Calculated properties

According to G0W0@ωB97X-D3(BJ)//ωB97X-D3(BJ), gaseous BeI2 (name: beryllium diiodide) (remark: not checked against measurements) has a binding energy of occupied level 2, counted from the highest, with levels of like energy grouped of 10.8 eV, a binding energy of occupied level 3, counted from the highest, with levels of like energy grouped of 11.9 eV, a binding energy of occupied level 4, counted from the highest, with levels of like energy grouped of 12.8 eV and a binding energy of occupied level 5, counted from the highest, with levels of like energy grouped of 21.4 eV.

At the G0W0@ωB97X-D3(BJ)//ωB97X-D3(BJ) level, gaseous SbH2F (name: fluorodihydridoantimony) (remark: not checked against measurements) shows a binding energy of occupied level 2, counted from the highest, with levels of like energy grouped of 12.4 eV, a binding energy of occupied level 3, counted from the highest, with levels of like energy grouped of 14.4 eV, a binding energy of occupied level 4, counted from the highest, with levels of like energy grouped of 14.8 eV, a binding energy of occupied level 5, counted from the highest, with levels of like energy grouped of 19.2 eV and a binding energy of occupied level 6, counted from the highest, with levels of like energy grouped of 35.4 eV.

At the G0W0@ωB97X-D3(BJ)//ωB97X-D3(BJ) level, gaseous MgH(NEt2) (name: (diethylamido)hydridomagnesium) (remark: not checked against measurements) shows a binding energy of occupied level 2, counted from the highest, with levels of like energy grouped of 10.0 eV, a binding energy of occupied level 3, counted from the highest, with levels of like energy grouped of 11.1 eV, a binding energy of occupied level 4, counted from the highest, with levels of like energy grouped of 12.0 eV, a binding energy of occupied level 5, counted from the highest, with levels of like energy grouped of 12.3 eV, a binding energy of occupied level 6, counted from the highest, with levels of like energy grouped of 13.1 eV and a binding energy of occupied level 7, counted from the highest, with levels of like energy grouped of 13.3 eV.

At the G0W0@ωB97X-D3(BJ)//ωB97X-D3(BJ) level, gaseous Al(OiPr) (name: isopropoxoaluminium) (remark: not checked against measurements) shows a binding energy of occupied level 2, counted from the highest, with levels of like energy grouped of 10.6 eV, a binding energy of occupied level 3, counted from the highest, with levels of like energy grouped of 13.1 eV, a binding energy of occupied level 4, counted from the highest, with levels of like energy grouped of 14.0 eV, a binding energy of occupied level 5, counted from the highest, with levels of like energy grouped of 14.0 eV, a binding energy of occupied level 6, counted from the highest, with levels of like energy grouped of 14.9 eV and a binding energy of occupied level 7, counted from the highest, with levels of like energy grouped of 15.8 eV.

According to G0W0@ωB97X-D3(BJ)//ωB97X-D3(BJ), gaseous Sn(CH2tBu)Cl3 (name: trichloro(neopentyl)tin) (remark: not checked against measurements) has a binding energy of occupied level 2, counted from the highest, with levels of like energy grouped of 11.7 eV, a binding energy of occupied level 3, counted from the highest, with levels of like energy grouped of 12.1 eV, a binding energy of occupied level 4, counted from the highest, with levels of like energy grouped of 12.3 eV, a binding energy of occupied level 5, counted from the highest, with levels of like energy grouped of 12.7 eV, a binding energy of occupied level 6, counted from the highest, with levels of like energy grouped of 12.8 eV and a binding energy of occupied level 7, counted from the highest, with levels of like energy grouped of 13.4 eV.